DFT results

Task: estimate the MACE-MPA-0 (machine-learned potential) result for K4Se3S in P3m1 (remark: without LO-TO splitting).
Answer: top zone-centre optical mode 364 cm⁻¹

Task: estimate the PBEsol+DMFT result for Sc2RuZn2 in I4/mmm.
Answer: maximum PM-phase persistent d-shell moment 0.072 Bohr magnetons, instantaneous d-shell moment (maximum over sites) 1.437 Bohr magnetons and quasiparticle mass enhancement factor m*/m_b 1.031

Task: estimate the HSE06+D3(BJ) result for BTe in R-3m (remark: doubtful: it includes the strain energy of another functional's geometry).
Answer: heat of formation 0.1 eV/atom

Task: estimate the PET-OMAD-S (machine-learned potential) result for Mg2CdZnSeS3 in Cm.
Answer: polycrystalline transverse sound velocity 2.279 km/s and θ_D from elastic constants 268.5 K

Task: estimate the DFT (r2SCAN) result for Cu2In2STe2Se in P1.
Answer: calculated density 5.696 g cm⁻³, mean NN distance 2.443 Å, a-axis lattice constant 5.942 Å, unit-cell parameter b 5.946 Å, length of lattice vector c 7.295 Å and mean Se–neighbor distance (4 nearest neighbors) 2.541 Å

Task: estimate the DFT-PBEsol result for Cd3ZnS2Te2 in P3m1 (at 1.5 GPa).
Answer: atomic volume 27 Å^3/atom

Q: What does DFT-PBEsol give for ordered In0.8Al0.2P in R3m?
A: The heat of formation is -0.3 eV/atom.

Q: What does PET-MAD-S 1.6+D3(BJ) (machine-learned potential) give for ordered Mg0.6Zn0.4O in I4/mmm (+5.4% [001]/[100] shear strain)?
A: The average lattice thermal conductivity at 300 K is 13.28 W m-1 K-1, the lattice thermal conductivity perpendicular to the c axis at 300 K is 15.23 W m-1 K-1 and the lattice thermal conductivity (κ_xx + κ_yy + κ_zz)/3 at 300 K with one isotope per element is 13.63 W m-1 K-1.